First-principles data

vanadium tin oxide VSnO₄ in I4₁md, (110) facet, 9.2 Å film
functional: PBEsol
remark: doubtful
surface energy per unit area: 0.76 J/m²

BaCaS2 in P63/mmc, (11-20) surface, 10.4 Å film
functional: LDA
remark: doubtful: it includes the strain energy of another functional's geometry
surface energy per unit area: 0.79 J/m²

TlHClBr in Cm, (010) surface, 12.5 Å film
functional: HLE17
electron affinity χ: 2.74 eV

Nb₆Mo₅Rh intermetallic in Immm
functional: PBEsol
lowest ω_opt(Γ) (< 0 if imaginary): 133.5 1/cm

Ge₂BiSbS₂Te₃ in Cm
functional: rev-vdW-DF2
ρ: 6.066 g cm⁻³
nearest-neighbor distance averaged over all atoms: 2.808 Å
a-axis lattice constant: 34.42 Å
cell length b: 4.118 Å
lattice parameter c: 7.147 Å
lattice angle β of the conventional cell: 94.02 deg

Mg4Au3Ge in C2/m
functional: MGGAC
DOS within ~0.4 eV of EF: 0.260 states/eV per atom

sodium lithium iridium chloride Na₂LiIrCl₆ in R3, neutral H interstitial, 40-atom cell, from the pure elements
functional: PET-OMat-S (machine-learned potential)
energy of formation: 0.67 eV

Fe5Ni6Si in C2/m, neutral Ni vacancy (next to 7 Fe, 4 Ni and 1 Si), 24-atom cell
functional: r²SCAN
DOS within ~0.4 eV of EF: 0.646 states/eV per atom
spin polarization around the Fermi energy: -50.69 %
cell spin magnetic moment: 35.52 μB
highest spin moment of any atom: 3.022 μB

ordered Sn₀.₅Ge₀.₅ in Pmma
functional: PET-OMat-S (machine-learned potential)
E_f: 0.06 eV per atom

MgY₂Pd₃Al₄ intermetallic in P4̄m2, neutral Pd vacancy (8-fold site), 40-atom cell, from the pure elements
functional: LDA
remark: doubtful: it includes the strain energy of another functional's geometry
energy of formation: 2.49 eV

PdNi4AlP in P4/mmm, Ge substituting for Al, 1 in 4
functional: r²SCAN
a-axis lattice constant: 3.628 Å
lattice parameter c: 6.339 Å
average distance from the impurity site to the 12 nearest atoms: 2.603 Å
change in cell volume per atom: 0.272 %

CaScAsO in Pmma, S-on-O substitution, 1 in 8
functional: HISS
calculated largest gap near EF: 0.973 eV
calculated E_LUMO − E_HOMO: 0.973 eV